DFT results

| formula | symmetry | case | functional | result |
|---|---|---|---|---|
| hafnium tantalum vanadium germanide HfTaV2Ge2 | P4mm | - | WC | N(E) within ~0.2 eV of E_F 0.411 states/eV per atom |
| V4Cr intermetallic | R-3m | applied [11-20]–[0001] shear of +1.5% | r²SCAN | N(E) within ~0.2 eV of E_F 1.313 states/eV per atom; elastic strain energy 0.584 meV per atom; shear stress 1.016 GPa |